DFT results

Crystal, Symmetry, observed, Theory, Formation energy [eV/atom]
zinc-blende BeS, F-43m, "formation enthalpy -1.21 eV/atom (zincblende, 298.15 K, solution calorimetry)", RPBE, -1.00